c-Si, chromium interstitial defect, μi = μi(pure element) for every species
functional: rev-vdW-DF2 with HSE06 band edges
remark: a lower state may be missing; not checked against measurements
formation energy with Fermi level in mid gap: 2.04 eV
most stable charge with Fermi level in mid gap: 1 e

the gas-phase protolysis TaBr5 + CH3OH → Ta(CH3O)Br4 + HBr
functional: r²SCAN-D4//ωB97X-D3(BJ)
remark: the same calculation in ωB97M-V missed its lab check on transition metals' reaction enthalpies
reaction enthalpy at 298 K: -43.2 kJ/mol